First-principles data

## Ca₈Al₂Ge (space group Immm, #71)
DFT-r2SCAN results
number of 3p electrons per aluminum atom in filled states: 3.9
barycentre of the filled part of the Al 3p band referenced to the Fermi energy: -1.18 eV
number of 4s electrons per germanium atom in filled states: 1.7
barycentre of the filled part of the Ge 4s band referenced to the Fermi energy: -8.27 eV
number of 4p electrons per germanium atom in filled states: 4.3
barycentre of the filled part of the Ge 4p band referenced to the Fermi energy: -1.99 eV

## LuThPd₂ (space group Amm2, #38)
DFT-r2SCAN results
reflectance (λ = 450 nm): 44 %
reflectance (λ = 550 nm): 48 %
reflectance (λ = 633 nm): 48 %
reflectance (λ = 650 nm): 49 %